Simulation summary

Task: estimate the r²SCAN result for divanadium pentoxide (V2O5) [#40].
Answer: shear modulus 32 GPa and modulus of elasticity 78 GPa